Computed values

We ran r2SCAN meta-GGA on ZrSe (zirconium selenide) in Pnma and found that its (ρλ)_max (worst transport axis) is 64.9 ×10⁻¹⁶ Ω m².
We ran r2SCAN meta-GGA on Ni5GeB2 in I4/mcm and found that its avg. Bader vol. (Ni) is 10.1 Å3, its avg. Bader vol. (Ge) is 12.9 Å3 and its avg. Bader vol. (B) is 7.2 Å3.